formula	system	functional	remark	¹⁷O quadrupolar coupling constant C_Q [MHz]
InGaZnO₄ quenched into the amorphous state at 270 K ps⁻¹	O atom (bonded to 2 In, 1 Ga and 1 Zn at 1.84 to 2.20 Å), quenched sample no. 7, free of defects	HSE06 on r²SCAN geometries	such values missed their lab check; a learned potential made the glass	3.19